Simulation summary

According to ωB97M-V//r2SCAN+rVV10 with a CCSD(T) cluster correction, the reaction SiH2(g) + H* → SiH3* (insertion in a surface bond) at a surface Si atom at a step's edge on H-terminated Si(001)-(2×1) with nonrebonded SB steps (4.73 nm² cell) (remark: not checked against measurements; a structure isn't fully relaxed) has a precursor-state adsorption energy before reaction (negative = bound) of -0.86 eV and an energy of reaction, from isolated reactants to product of -2.61 eV.